Simulation summary

TiWC2 [R3m] | DFT-r2SCAN | enthalpy of formation -0.6 eV per atom